{"compound": "hydroxylated wurtzite ZnO(0001) with a bridging OH density of 5.6 × 10¹⁴ cm⁻²", "system": "O atom (in C2H3O2; bonded to C, and to Zn of the surface; one of 2 alike) of the adsorbed product of the step OH* + AcOH → OAc* + H2O, areal coverage of 0.92 per square nanometer", "method": "r2SCAN on r2SCAN+rVV10 geometries", "remark": "the slab has an unscreened polarization field; the product may have lower forms", "atoms-in-molecules (AIM) charge on O in the ground state [e]": -1.25, "Bader charge of O with the core hole (hole charge included) [e]": -0.73, "adsorbate Bader electron gain in the core-hole state (overstates charge transfer)": 0.19}
{"compound": "wurtzite GaN", "space_group": "P63mc", "system": "Mn on Ga's site next to a vacancy of Ga, charge -2, spin 3/2, about Cs symmetry, nucleus: Mn with 4 N at 1.72 to 1.99 Å, part of the defect and with the most spin", "method": "PBEsol on HSE06 geometries", "remark": "transition-metal guests' couplings missed their lab check; may be spin-contaminated; the orbital term is left out, and may be large", "isotropic hyperfine constant a of ⁵⁵Mn [MHz]": -86.9, "⁵⁵Mn dipolar HFC constant (A∥ − A_iso)/2 [MHz]": -52.3}
{"compound": "amorphous In-Ga-Zn oxide (In:Ga:Zn = 2:3:1)", "system": "Zn atom (bonded to 4 O at 1.95 to 2.04 Å), defect-free, quenched sample 8", "method": "LAK on r2SCAN geometries", "remark": "such values missed their lab check; a learned potential made the glass", "⁶⁷Zn NMR quadrupolar coupling parameter C_Q [MHz]": -20.0}
{"compound": "InGaZnO4", "space_group": "P2/m", "system": "F–Sn complex (F_i–Sn_Ga), ordered-cation model, N↑ − N↓ equivalent to 1 μB at q = +1 and 0 μB at q = 0", "method": "HISS", "remark": "from an extrapolated curve; such values missed their lab check", "Franck–Condon relaxation energy in charge state +1 after a vertical transition from charge state 0 [eV]": 1.50}
{"compound": "3C-SiC", "system": "Cu substituting for C (CuC), q = +3, Cu displaced from the lattice site on relaxation, similar to a vacancy–interstitial complex", "method": "HSE06 (partly with r2SCAN force constants) + T-matrix", "remark": "not checked against measurements; the defect's scattering is probably a little low; a charged defect's resonance can depend on the cell's size; from a small supercell, whose images affect the defect strongly", "lowest resonant phonon-scattering frequency, sharp or broad, from the scattering phase shifts [THz]": 3.8}
{"compound": "the intermediate in the aqueous oxidation of the Al-Sb bond of AlCl2(H2O)-SbH2 (a cluster model of AlSb) by H2O2", "system": "3 further explicit waters, etchant at 1 mol/L, multistep oxidation; at this point: with the bond whole and a new group other than water on the metal", "method": "ωB97M-V/SMD//B3LYP-D4", "Al-Sb Wiberg bond order (bond to the leaving group)": 0.84, "IAO-derived charge of the aluminum center [e]": 0.92, "IAO atomic charge on the departing Sb atom [e]": -0.05}
{"compound": "bixbyite In2O3", "space_group": "Ia-3", "system": "Zn on In's site next to Zn on In's site, in its lowest form at each charge", "method": "DFT-HSE06", "remark": "not checked against measurements", "ΔE_f (q = 0) at a hydrostatic volume change ΔV/V_0 = -1.5% [meV]": -102, "ΔE_f (q = 0) at a hydrostatic volume change ΔV/V_0 = +1.5% [meV]": 85, "ΔE_f at -2% biaxial strain in the (001) plane, lowest-energy defect orientation, q = 0 [meV]": -348, "ΔE_f at +2% biaxial strain in the (001) plane, lowest-energy defect orientation, q = 0 [meV]": -9, "formation energy at -1% strain under [110] uniaxial stress relative to the unstrained crystal, charge state 0, energetically most favourable orientation [meV]": -93, "formation energy at +1% strain under [110] uniaxial stress relative to the unstrained crystal, charge state 0, energetically most favourable orientation [meV]": -19}
{"compound": "clean (0001) surface of ruthenium", "system": "band of the antisymmetric Ru-B stretch of B bonded to three Ru (the lower in wavenumber of 2 such; one mode per cell) at the reacting site after the step BH3 → BH2* + H*, cell covering 1.0 square nanometres", "method": "r2SCAN+rVV10", "remark": "not checked against measurements; the product may have lower forms", "out-of-plane IR intensity per cell [km/mol]": 0.5}
{"compound": "protolytic cleavage of a ligand from GaF3 by CH3CH(CH3)OH yielding Ga(CH3CH(CH3)O)F2 and HF in the gas phase", "method": "ωB97M-V//ωB97X-D3(BJ)", "ΔH_r(T = 298 K) [kJ/mol]": 11.3, "reaction free energy ΔG at 100 °C and 1 bar [kJ/mol]": 21.8, "reaction free energy ΔG at 200 °C and 1 bar [kJ/mol]": 25.3, "reaction free energy ΔG at 300 °C and 1 bar [kJ/mol]": 28.8, "reaction free energy ΔG at 400 °C and 1 bar [kJ/mol]": 32.2}
{"compound": "beta-Ga2O3", "space_group": "C2/m", "system": "Zn–Fe complex (ZnGa–FeGa), charge 0, spin 2, on the Ga site with 4 O at a mean 1.84 Å and the Ga site with 6 O at a mean 2.00 Å, about C1 symmetry, nucleus: Fe with 6 O at 1.75 to 2.13 Å, part of the defect and with the most spin", "method": "DFT-HSE06", "remark": "transition-metal guests' couplings missed their lab check; the orbital term is left out, and may be large", "principal component of the ⁵⁷Fe hyperfine tensor (smallest in absolute value) [MHz]": -12.8, "intermediate-magnitude eigenvalue of the iron-57 hyperfine A-tensor [MHz]": -17.1, "largest-magnitude principal value of the ⁵⁷Fe hyperfine tensor [MHz]": -26.1, "core-polarization contribution to the ⁵⁷Fe isotropic hyperfine coupling constant [MHz]": -31.0}
{"compound": "Si dangling bond (backed by three C) with added SH near the interface of Al2O3 on 4H-SiC(0001)", "system": "depth 0.9 Å in the 4H-SiC, Al2O3 on Si-face (0001), interface 1", "method": "DFT-r2SCAN", "remark": "one site in one model; a lower structure may be missing; the passivant also bonds to other atoms; the passivant doesn't stay bonded at the defect; the defect moves or rebonds away from this site; a nearby site is lower; a lower state of another sort isn't counted; its depth differs with its charge; the same calculation in HSE06 missed its lab check", "(+2/0) charge transition level above the VBM of 4H-SiC [eV]": 0.17}
{"compound": "initially bare NiAl(110), after adsorbing 13.0 S per nm²", "system": "0.92 nm² cell", "method": "rev-vdW-DF2//r2SCAN+rVV10", "remark": "a rebuilt layer, which a real surface needn't reach; r2SCAN+rVV10 missed its lab check on level shifts; r2SCAN+rVV10's magnetism here may be an artefact", "modification-induced work function change, ΔΦ [eV]": 0.63}
{"compound": "amorphous In-Ga oxide (In:Ga = 1:2)", "system": "In atom (bonded to 5 O and 1 H; to 6 O without the defect; 2.25 Å from the defect) at an O vacancy holding one H (charge +1; as H on metal; the missing O was bonded to 2 In and 2 Ga; nearest metals Ga at 1.9 Å, In at 2.1 Å, In at 2.3 Å, Ga at 2.5 Å and Ga at 3.7 Å)", "method": "DFT-r2SCAN", "remark": "not checked against measurements; a learned potential made the glass; the structure isn't a minimum in HSE06; without the cell's charged background, about 0.2 eV higher per unit of positive charge; with the core hole its sign may differ", "initial-state indium 1s core-electron binding energy minus its mean value in the film without defects [eV]": 0.12, "ΔE_B(In 1s, initial state) with respect to the same site in the defect-free cell [eV]": 0.39}
{"compound": "Fe_3 cluster on the clean RuO2(110) surface", "system": "minimum-energy surface-parallel geometry", "method": "DFT-PBEsol", "remark": "the slab's magnetism may be an artefact", "smallest Fe-Fe separation within the cluster [Å]": 2.27, "min. distance to a surface oxygen atom [Å]": 1.85, "Bader net charge on the supported cluster (positive = electron-deficient) [e]": 1.97, "Hirshfeld-partitioned net spin moment on the supported cluster [μB]": 9.2, "E_adh, frozen free-cluster reference (positive = bound) [eV]": 9.03}
{"compound": "HfZrO4", "space_group": "Pc", "system": "H–Sr complex (H_i–Sr_Hf), polar orthorhombic phase, Hf and Zr in alternate (001) planes, charge 0, spin 1/2, about C1 symmetry, nucleus: O with 2 Hf at 2.04 to 2.14 Å and 1 Zr at 2.17 Å, 4.56 Å from the atom with the most spin", "method": "r2SCAN on HSE06 geometries", "remark": "this charge is never the stable one", "C_Q(¹⁷O) [MHz]": 1.31, "spin density integrated over the atom's Voronoi cell [electrons]": 0.026}
{"compound": "diamond-cubic Ge", "space_group": "Fd-3m", "system": "S on Ge's site next to Sb on Ge's site, in its lowest form at each charge", "method": "DFT-HSE06", "lowest diagonal component of the elastic dipole tensor in its principal axes, for charge state +1 and a Fermi level at the valence band edge (positive if it swells the crystal) [eV]": 1.3, "elastic dipole P_mid (intermediate eigenvalue, positive for outward expansion of the crystal), charge +1, E_F = VBM [eV]": 1.3, "largest principal value of the elastic dipole tensor in charge state +1 with the Fermi level at the VBM (positive for lattice expansion) [eV]": 13.3}
{"compound": "non-crystalline Ga-Zn oxide of metal composition Ga:Zn = 1:1", "system": "O atom (bonded to 2 Ga and 1 Zn; 3.45 Å from the defect) at an O vacancy (charge 0; the missing O was bonded to 2 Ga and 1 Zn; nearest metals Zn at 1.4 Å, Ga at 1.7 Å, Ga at 3.0 Å, Ga at 3.1 Å and Ga at 3.4 Å)", "method": "DFT-r2SCAN", "remark": "such values missed their lab check; a learned potential made the glass", "¹⁷O quadrupolar coupling constant C_Q [MHz]": 5.29, "quadrupolar asymmetry parameter η_Q": 0.23}
{"compound": "MgF2(110)", "system": "reaction Mg(CH3COO)* + F* → Mg vacancy + MgF(CH3COO)(g) at a top Mg atom (originally bonded to 5 F), simulation cell with a 1.58 nm² cross-section parallel to the surface", "method": "RPBE//r2SCAN+rVV10", "remark": "not checked against measurements", "etch product desorption energy [eV]": 3.95}
{"compound": "bare rutile TiO2(110)", "system": "ordered monolayer of the alcohol C18H38O (R-OH → RO* + H*, R = octadecyl, H* on a surface anion), 5.23 molecules per nm², 2 per cell", "method": "r2SCAN+rVV10 on rev-vdW-DF2 geometries", "remark": "this kind of calculation missed its lab check; sensitive to the slab's thickness; such changes were mostly too negative; not every molecule is bonded to the surface; protons moved, so the layer isn't quite the equation's product", "work function shift ΔΦ on coating (vacuum-level step, excluding band bending) [eV]": -1.62}
{"compound": "Zn at the Σ9 (114)[1-10] symmetric tilt grain boundary in bcc W", "system": "substituting for W, 1.17 solute atoms per nm²", "method": "PBEsol with spin–orbit coupling + Landauer transport", "remark": "the same calculation in r2SCAN missed its lab check on pure metals' clean boundaries; may not be converged", "change in specific resistance relative to the clean grain boundary [fΩ m²]": -0.050, "specific resistance [fΩ m²]": 1.55, "⟨R⟩, average electron reflection probability [%]": 55.6, "specific Landauer conductance (per unit area) [×10¹⁵ S/m²]": 0.3587}
{"compound": "bromine replacing one molybdenum atom 4.6 Å below the tetragonal MoSi2(110) surface terminated by molybdenum and silicon", "system": "off-site relaxation of Br", "method": "r2SCAN+rVV10 on rescaled rev-vdW-DF2 geometries", "remark": "the same calculation in rev-vdW-DF2 missed its lab check on pure metals", "formation energy of substitutional Br on the Mo site relative to HBr(g) − 1/2 H2(g) and Mo(s) [eV]": 8.18}
{"compound": "OsSi", "space_group": "Pm-3m", "system": "free-standing 1.1 nm thick (111) film, 13 atomic layers, both faces Si-terminated, 300 K, current along [10-1]", "method": "PBEsol + non-self-consistent spin-orbit coupling on rescaled r2SCAN geometries", "remark": "not checked against measurements", "ballistic conductance per unit width [G₀/nm]": 7.64, "Sharvin conductance per unit area [×10¹⁵ S/m²]": 0.537, "ratio of ballistic conductance per cross-sectional area to that of the bulk": 1.57, "ratio of electrical conductivity to that of the bulk for a common constant relaxation time": 1.07}
{"compound": "bare GaAs(001)-c(4×4)α", "system": "reaction Sb(CH3)3(g) → Sb(CH3)2* + CH3* (dissociative adsorption; Sb(CH3)2 goes to the Ga atom and CH3 to the As atom) at the two atoms of one dimer (bare Ga and bare As), middle dimer in its block, cell area 1.28 nm²", "method": "RPBE//r2SCAN+rVV10", "remark": "r2SCAN+rVV10 missed its lab check on barriers; a lower path may exist", "activation barrier from the adsorbed state [eV]": 2.15, "relative energy of the transition state (zero = separated reactants) [eV]": 1.83, "reverse barrier [eV]": 2.03}
{"compound": "amorphous La2Si2O7", "system": "reaction Si-O + CH3OH → Si-OCH3 + H-O of one molecule with one Si-O bond, at one 1.66 Å bond picked as typical, with the attacked Si bonded to 4 O, and the leaving O to 2 Si at an angle of 118° to the bond", "method": "PBE0-D3(BJ) on r2SCAN+rVV10 geometries", "remark": "not checked against measurements; a learned potential made the glass; other bonds change too; the search is unsure in glasses with a metal", "ΔE(free molecule + empty glass → pre-reaction complex) [eV]": 1.29}
{"compound": "polar orthorhombic ZrO2 (space group Pca2_1) with 3.12% of the cations replaced by Ba and 6.25% by Ta", "system": "fully relaxed, one Zr29Ta2BaO64 SQS, uniform switching through the tetragonal P4_2/nmc structure", "method": "r2SCAN+rVV10", "mean anion displacement relative to the cations [Å]": 0.583, "effective charge of an anion over its travel [e]": -1.97}
{"compound": "amorphous HfO2 film on a monolayer of MoS2", "system": "O atom (bonded to 3 Hf at 1.97 to 2.23 Å; 3.8 Å from the defect's centre; 4.2 Å into the amorphous HfO2 from the interface) at an O vacancy with added F (charge +1; 1.0 Å into the amorphous HfO2 from the interface) in a stack", "method": "PBEsol ΔSCF on HSE06+D3(BJ) geometries", "remark": "atoms' shifts narrowly missed their lab check; one small model of the interface", "defect-induced shift in the O 1s binding energy of the same atom [eV]": 0.41, "initial-state O 1s binding energy shift relative to the same atom in the defect-free structure [eV]": 0.38, "final-state (screening) contribution to the O 1s binding energy shift relative to the same atom in the defect-free structure [eV]": 0.03}
{"compound": "Hf0.5Zr0.5O2 in the monoclinic P21/c phase, Y substituting on 3.12% of cation sites and F on 1.56% of anion sites", "system": "σ = 0, single SQS configuration, Zr16Hf15YO63F", "method": "DFT-PBEsol", "remark": "not checked against measurements", "ε_∞ (mean)": 5.07}
{"compound": "Si-C bond breaking by the HF/H3O⁺ pair in the water-solvated Si(OH)2F-CH3 cluster model of a low-dielectric-constant organosilicate", "system": "1 M pre-complexed etchant, +3 explicit H2O, associative route, alternative to the lowest route found", "method": "r2SCAN-D4/SMD//B3LYP-D4", "remark": "this method missed its lab check", "Δ‡G at 25 °C (greatest increase from the reactants or any preceding local minimum) [kJ/mol]": 139.0}
{"compound": "monoclinic ZrO2", "space_group": "P21/c", "system": "F–Ca complex (FO–CaZr), charge -1, on the O site with 3 Zr at 2.05 to 2.16 Å, atom: Ca with 6 O at 2.20 to 2.39 Å and 1 F at 2.24 Å, part of the defect", "method": "PBEsol ΔSCF on r2SCAN geometries", "remark": "such values missed their lab check, which had only other elements", "Ca 2p XPS chemical shift vs. Ca on the Zr site (q = -2) [eV]": 0.43}
{"compound": "SiO2(101) (α-cristobalite, 4.9 single silanols/nm²)", "system": "reaction O-AlMeCl* + H → O-AlMe* + HCl (ligand's removal by a hydrogen atom; following O-H* + AlMe2Cl → O-AlMeCl* + CH4; the grafted Al is bonded to one O and one OH of the surface), calculated in a cell of 1.63 square nanometers", "method": "r2SCAN+rVV10", "ΔE_ZPE for the forward barrier from the adsorbed state [eV]": 0.06, "ZPE(TS) − ZPE(separated reactants) [eV]": 0.10, "ZPE correction to the reaction energy from separated reactants to separated products [eV]": 0.12}
{"compound": "gaseous LaCp2H", "system": "name: bis(cyclopentadienyl)hydridolanthanum", "method": "binary-encounter-Bethe (BEB) theory on G0W0 levels//ωB97X-D3(BJ)", "remark": "not checked against measurements", "total ionisation cross section σ_ion for 8 eV electrons [Å²]": 0.00620, "total ionisation cross section σ_ion for 10 eV electrons [Å²]": 1.75, "total ionisation cross section σ_ion for 12 eV electrons [Å²]": 3.93, "total ionisation cross section σ_ion for 15 eV electrons [Å²]": 7.87, "total ionisation cross section σ_ion for 20 eV electrons [Å²]": 14.4, "total ionisation cross section σ_ion for 30 eV electrons [Å²]": 23.4}
{"compound": "pristine m-HfO2(-111) surface", "system": "band of the Hf-F stretch of F bonded to Hf and Mo (mixed with the Hf-F stretch of F bonded to two Hf; the 3rd highest in wavenumber of 3 such; one mode per cell) at the reacting site after the step MoF6 → MoF5* + F*, cell covering 1.3 square nanometres", "method": "r2SCAN+rVV10", "remark": "such values missed their lab check in r2SCAN+rVV10; other bonds also changed, which the equation doesn't show; the product may have lower forms; less sure, as it couples to atoms that were held", "ω_harm [cm^-1]": 431}